Simulation summary

[DFT-PBEsol] Ta₂W₄Ga₇B in C2 (remark: doubtful: the cell and its end members may not have kept one structure): alloy formation enthalpy from the Immm parent compounds TaW₂B₄ and TaW₂Ga₄ = 190.4 meV atom⁻¹